DFT results

Pb3SnO6 (R-3), -1% uniaxial strain along [11-20] by MACE-MPA-0+D3(BJ) (machine-learned potential) => V/N 14.6 Å^3/atom
In₂ScKBr₆ (R3) by r2SCAN => ΔHf -1.58 eV per atom